TlMg2SbO6 (P-1) was studied in HSE06, where its computed band gap equals 2.8 eV.
Within r2SCAN, FePtSb$_{6}$ (C2/m, no. 12) is found to have a net moment of 0.0 μB per atom.
Within r²SCAN, quasi-harmonic to first order, Os$_{11}$IrSi$_{12}$ (P3, no. 143) is found to have a mean linear thermal expansion at 300 K by r2SCAN of 3.7 10⁻⁶/K, a mean linear thermal expansion from 300 to 1000 K by r2SCAN of 4.0 10⁻⁶/K, a mean Grüneisen parameter at 300 K by r2SCAN of 0.86 and a thermal pressure coefficient at 300 K by r2SCAN of 2.30 MPa/K.
Within HSE06, spinel magnesium orthogermanate is found to have a net moment of 0.0 μB per atom.